Calculations on Cr substituting for Si (9-fold site) in Ta5Si3 [Fmmm] (1 in 12) with r²SCAN yield a lattice parameter a of 9.236 Å, a unit cell dimension b of 9.220 Å, a lattice parameter c of 11.93 Å, a mean dopant-site bond length (CN = 9) of 2.596 Å and a per-atom volume change ΔV/V0 of 0.544 %.

Calculations on Ag at the Pt position (10-fold site) in YScPt2 [No. 11] (1 of 16 replaced) with r²SCAN yield a lattice parameter a of 5.760 Å, a unit cell dimension b of 4.547 Å, a lattice parameter c of 6.531 Å, a mean dopant-site bond length (CN = 10) of 3.020 Å and a per-atom volume change ΔV/V0 of 0.437 %.

With r²SCAN, we obtain for Bi at the Si position in Li4Pt3Si [No. 155] (1 of 4 replaced) a lattice parameter a of 7.027 Å, a lattice parameter c of 16.52 Å, a mean dopant-site bond length (CN = 10) of 2.769 Å and a per-atom volume change ΔV/V0 of 4.308 %.

Calculations on Mg2LaPt2 [P2/m] with r²SCAN yield a lattice parameter a of 4.259 Å, a unit cell dimension b of 4.244 Å and a lattice parameter c of 5.880 Å.